Calculated properties

We ran ωB97M-V//ωB97X-D3(BJ) on the reaction TaO2I(g) → TaOI(g) + O(g) (remark: not checked against measurements; a ground state's spin is unsure) and found that its bond dissociation energy at 0 K is 6.94 eV.

When bis(cyclopentadienyl)dihydridomolybdenum adsorbed on a full inhibitor layer of aniline (bound by aniline + OH* → C6H6N* + H2O; 4.5 per nm²) on a-Al2O3 (7.2 OH/nm²) (lateral cell area 1.11 nm², under 10 Pa of gas) is calculated with transition-state theory on r2SCAN+rVV10 (remark: not checked against measurements; one patch of a glass that a learned potential made; the slab has a lower form; with estimated vibrations), the log₁₀ of the equilibrium fractional surface coverage of the undissociated molecule at 250 °C, reactions excluded is -9.1.

When a Ga atom (bonded to 5 O; 2.41 Å from the defect) at an O vacancy (charge 0; the missing O was bonded to 3 Ga; nearest metals Ga at 1.3 Å, Ga at 1.7 Å, Ga at 2.4 Å, Ga at 3.3 Å and Ga at 3.7 Å) in amorphous Ga2O3 (a-Ga2O3) is calculated with LAK on r2SCAN geometries (remark: such values missed their lab check; a learned potential made the glass), the C_Q(⁷¹Ga) is 11.4 MHz.

When the ligand transfer F* + SiCl4 → Cl* + SiFCl3, which hands Cl to a top Hf atom (originally bonded to 6 F) on non-crystalline HfOF2 (periodic surface cell, 1.39 nm² in area) is calculated with RPBE//r2SCAN+rVV10 (remark: not checked against measurements; one site of one small amorphous model), the E_ads before reaction (negative = bound) is 0.70 eV, the overall reaction energy, separated reactants to separated products is -0.04 eV, the reaction energy to the adsorbed products, referenced to the separated reactants, excluding desorption is 0.13 eV, the desorption energy of the gaseous reaction product is -0.17 eV and the reaction energy from the separated reactants to the separated products, in the surface's lowest form found is -0.16 eV.